DFT results

NiS2 (nickel sulfide) (Pnnm), (100) slab, 4.5 Å film; r2SCAN+rVV10; work function 5.00 eV
Ta6AlGe (tantalum aluminum germanide) (Pm-3), neutral interstitial C atom, 32-atom cell; rev-vdW-DF2; density of states within about 0.4 eV of the Fermi level 0.910 states/eV per atom
Cs2IrCl4Br2 (I4/mmm), (100) slab, 11.1 Å film; r2SCAN; mean distance to the nearest neighbour 2.650 Å; distance between the film's outermost nuclei 10.78 Å; shortest distance between two atoms 2.331 Å
ZnSeF (C2); r2SCAN; volume 21.0 Å³ per atom